When Li on Ga's site next to P on N's site in wurtzite GaN in P63mc (charge -1, spin 1/2, about C3v symmetry, nucleus: Ga with 4 N at 1.89 to 1.97 Å, 3.62 Å from the atom with the most spin, mean of 6 alike) is calculated with hybrid DFT (HSE06) (remark: the isotropic part lacks core polarization), the principal value of A(⁶⁹Ga) closest to zero is -12.5 MHz, the intermediate-magnitude principal value of the ⁶⁹Ga hyperfine tensor is -13.0 MHz and the principal value of A(⁶⁹Ga) with the greatest magnitude is -13.5 MHz.